DFT results

Compound & Space group & Functional & Remark & Calculated bandgap energy [eV] \\
\hline
Sm2Zn7Sb7 & R3m, #160 & DFT-r2SCAN & 4f levels left out & 0.00 \\